crystal & space group & case & theory & remark & result \\
\hline
ordered Hf$_{0.5}$Zr$_{0.5}$TaSi$_2$ & Pmm2 & substitutional Nb impurity at the Ta site (site 1 of 2), +2% biaxial strain in the (001) plane ({10-10} of the parent hexagonal lattice), 25% Nb doping & PBE & - & lattice constant a 3.107 Å; lattice constant b 8.723 Å; lattice constant c 5.109 Å; mean distance from the doped site to its 12 nearest neighbours 2.882 Å; change in volume per atom -0.172 % \\
HfMoN2 & P-6m2 & (11-20) surface, 7.3 Å film & PBE & doubtful: it includes the strain energy of another functional's geometry & surface energy 2.22 J/m2 \\
TiSn$_2$SSe$_5$ & Cm & 2D sheet, 2 ML & LDA & - & density of states within about 0.2 eV of the Fermi level 0.261 states/eV per atom \\
Au$_2$Al & - & film, in (001) orientation,, thickness: approx. 9 Å & PBEsol & - & density of states within about 0.2 eV of the Fermi level 0.312 states/eV per atom \\